Relaxed structures from a DFT study of the etch step (*O)SiF3 + HCl(g) → *OH + SiClF3(g) (HCl breaking the last Si-O back bond; once the site has reacted with 2 HF) on amorphous SiO2 with 1.4 free OH per nm²

They can include metastable forms, forms that only their symmetry keeps from distorting, and reference structures, such as a clean host or a free molecule. Many lattices were held, and may come from another functional. Learned potentials proposed many of the starting structures, and made any amorphous part.

A slab (10 H, 57 O and 28 Si atoms), relaxed in r2SCAN+rVV10 with the first 34 atoms held:
95
Lattice="12.0481 0 0 -0.1842 12.0409 0 0 0 25" pbc="T T F"
H 6.495 8.504 6
H 1.397 2.37 6.221
H 5.891 4.253 6.189
H 11.44 11.547 6.236
O 0.269 11.59 6.618
O 0.771 2.226 6.933
O 8.161 3.645 7.092
H 10.634 4.226 7.212
Si 6.606 3.958 7.436
Si 6.571 8.685 7.449
Si 0.771 0.764 7.654
O 7.192 10.182 7.744
H 2.94 4.14 7.884
Si 9.444 3.98 8.027
O 5.941 2.668 8.148
O 7.549 7.546 8.092
O 5.076 8.57 8.086
O 2.237 0.405 8.21
O 6.488 5.182 8.481
O 9.145 0.083 8.704
O 11.695 0.874 8.784
O 9.067 5.368 8.81
O 3.884 10.753 8.875
O 9.703 2.679 8.951
Si 7.654 6.183 8.968
Si 7.948 10.878 9
Si 3.326 0.06 9.346
Si 10.2 1.178 9.301
Si 4.285 9.267 9.312
O 8.806 9.659 9.647
O 2.968 8.441 9.835
O 6.863 11.426 10.101
O 5.329 9.28 10.562
O 2.308 11.819 10.685
Si 2.934 4.271 9.358
O 2.946 5.869 9.496
O 4.482 1.152 9.656
Si 5.342 2.524 9.659
O 4.315 3.716 9.996
O 1.719 3.586 10.228
O 7.335 6.458 10.519
Si 2.852 7.026 10.592
O 6.523 2.665 10.781
O 10.351 1.027 10.881
Si 9.217 9.522 11.235
O 1.425 6.812 11.344
O 4.16 7.027 11.568
O 9.09 3.174 11.688
O 9.055 8.001 11.722
O 10.669 10.085 11.663
Si 7.086 11.549 11.678
Si 1.32 3.262 11.785
O 11.759 3.05 11.911
Si 5.041 8.367 11.909
Si 10.383 2.206 11.989
Si 7.62 2.534 11.967
Si 7.748 7.063 11.957
O 7.931 0.932 12.075
O 8.142 10.404 12.052
Si 2.069 0.253 12.191
O 2.085 1.897 12.268
O 6.474 7.936 12.503
O 5.788 11.518 12.635
O 0.371 11.834 12.555
O 1.71 4.583 12.695
Si 1.232 6.15 12.819
O 4.133 9.233 12.913
O 8.098 5.899 13.004
Si 11.405 10.646 13.006
O 2.899 11.598 13.267
O 10.191 1.424 13.374
O 7.173 2.988 13.452
O 11.792 6.171 13.488
O 0.285 9.426 13.548
H 8.725 6.162 13.7
O 2.039 7.238 13.746
Si 3.612 10.313 13.987
O 10.281 11.156 14.123
Si 9.296 0.308 14.217
Si 6.105 11.694 14.251
Si 1.315 8.541 14.45
O 7.724 11.382 14.366
O 6.099 1.134 14.869
Si 7.284 2.263 14.922
O 9.846 7.055 14.899
O 2.508 9.54 14.923
O 4.912 10.776 14.878
Si 11.415 6.607 15.027
O 8.693 1.483 15.244
O 0.332 7.826 15.545
H 9.437 7.483 15.655
H 6.496 4.097 15.88
H 11.087 4.616 16.01
O 7.081 3.362 16.081
O 11.628 5.406 16.088

A slab (10 H, 57 O and 28 Si atoms), relaxed in r2SCAN+rVV10 with the first 34 atoms held:
95
Lattice="12.0481 0 0 -0.1842 12.0409 0 0 0 25" pbc="T T F"
H 6.495 8.504 6
H 1.397 2.37 6.221
H 5.891 4.253 6.189
H 11.44 11.547 6.235
O 0.269 11.591 6.618
O 0.771 2.226 6.933
O 8.161 3.645 7.092
H 10.633 4.226 7.212
Si 6.606 3.958 7.436
Si 6.571 8.685 7.449
Si 0.771 0.764 7.654
O 7.192 10.182 7.744
H 2.94 4.14 7.884
Si 9.444 3.98 8.027
O 5.941 2.668 8.148
O 7.549 7.546 8.092
O 5.076 8.57 8.086
O 2.237 0.405 8.21
O 6.488 5.182 8.481
O 9.145 0.083 8.704
O 11.695 0.874 8.784
O 9.067 5.368 8.81
O 3.884 10.753 8.875
O 9.703 2.679 8.951
Si 7.654 6.183 8.968
Si 7.948 10.878 9.001
Si 3.326 0.06 9.347
Si 10.2 1.178 9.301
Si 4.285 9.267 9.312
O 8.806 9.659 9.647
O 2.968 8.441 9.835
O 6.863 11.426 10.101
O 5.329 9.28 10.562
O 2.308 11.819 10.685
Si 2.926 4.281 9.36
O 2.954 5.879 9.497
O 4.484 1.152 9.655
Si 5.334 2.528 9.657
O 4.307 3.717 9.992
O 1.71 3.613 10.235
O 7.332 6.488 10.503
Si 2.842 7.03 10.598
O 6.514 2.689 10.783
O 10.35 1.055 10.882
Si 9.193 9.524 11.247
O 1.413 6.816 11.339
O 4.148 7.039 11.578
O 9.079 3.222 11.703
O 10.639 10.075 11.702
Si 7.079 11.561 11.678
Si 1.31 3.292 11.795
O 9.027 7.996 11.773
O 11.745 3.082 11.908
Si 5.028 8.375 11.917
O 7.96 0.941 12.004
Si 10.38 2.23 11.993
Si 7.614 2.524 11.957
Si 7.704 7.047 11.963
O 8.094 10.38 12.053
Si 2.06 0.271 12.186
O 2.069 1.916 12.258
O 6.449 7.904 12.531
O 0.355 11.854 12.53
O 5.786 11.596 12.641
O 1.681 4.61 12.71
H 8.624 5.156 12.709
Si 1.213 6.187 12.835
O 4.153 9.276 12.911
O 8.033 5.862 13
Si 11.415 10.66 13.023
O 2.891 11.623 13.266
O 10.163 1.456 13.373
O 7.204 2.97 13.454
O 11.771 6.253 13.477
O 0.333 9.459 13.533
O 2.062 7.269 13.728
H 9.66 7.822 13.671
Si 3.623 10.35 13.991
O 10.309 11.193 14.142
Si 9.324 0.332 14.256
O 7.738 11.434 14.334
Si 6.117 11.744 14.262
Si 1.347 8.564 14.456
O 9.894 7.742 14.604
O 6.128 1.171 14.918
Si 11.229 6.889 14.919
O 2.539 9.564 14.93
O 4.922 10.824 14.874
Si 7.325 2.287 14.953
O 8.725 1.498 15.29
O 0.364 7.854 15.536
H 6.595 4.187 15.846
O 10.974 5.732 16.012
O 7.147 3.433 16.066
H 10.096 5.35 16.073
